Calculated properties

compound  space group  case  method  remark  result
Ba3W2O9  R-3c  Lu substituting for Ba, 1 in 6  DFT-HSE06  -  calculated widest DOS gap near the Fermi level EF 4.099 eV; calculated HOMO-LUMO gap 0.815 eV; net spin magnetisation per cell 1 μ_B; largest atomic spin magnetic moment 0.212 μ_B
Pd₄LaCaGe₂  P6̄m2  -  DFT-r2SCAN  -  a 4.369 Å; c lattice constant 9.735 Å
AgNiCo₃Nb  R3m  -  DFT (LDA)  -  net magnetic moment μ 0.28 μ_B/atom
Al25Te2P27  R3m  far pair  BLYP  doubtful: it includes the strain energy of another functional's geometry  pair interaction energy E_int (negative values indicate attraction) -0.200 eV
AlTi₂C MAX phase  -  Cr_Ti, substitution level 1/16  DFT-PBEsol  -  substitution energy 1.10 eV
Zr4Co7Ge6  Im-3m  Fe substituting for Co (6-fold site), 1 in 14  DFT-r2SCAN  -  a 7.821 Å; ⟨d⟩ from the doped site to its 6 NNs 2.499 Å; change in cell volume per atom -0.165 %
Rh₂PtCdO₆  Cmmm  N_O (2-fold site), substitution level 1/24  DFT-r2SCAN  -  average DOS within approximately ±0.4 eV of the Fermi level 0.558 states/eV per atom
Cr3GaC2  P63/mmc  neutral Ga-on-Cr antisite (6-fold site), 48-atom cell, from the pure elements  DFT-r2SCAN  doubtful  energy of formation 2.60 eV
CuSbS₂  C2/c  (110) surface plane, film thickness 14.7 Å  SOGGA  doubtful: it includes the strain energy of another functional's geometry  surface energy γ -0.04 J m-2
NaLiPbGeCl6  R3  -  DFT-PBEsol  -  polycrystalline shear wave velocity 1.378 km s⁻¹; Debye temperature ΘD from the average sound velocity 156.6 K
ordered Mg₀.₂₅Cd₀.₂₅Zn₀.₅Se₀.₂₅S₀.₇₅  Cm  -  DFT-r2SCAN  -  calculated band gap 1.71 eV
WMn2Ga  Fm-3m  -  r2SCAN-L  -  average DOS within approximately ±0.2 eV of the Fermi level 0.670 states/eV per atom; mean Fermi velocity ⟨vF⟩ 2.175 10⁵ m/s; spin polarisation near the Fermi level -86.53 %; largest atomic spin magnetic moment 0.661 μ_B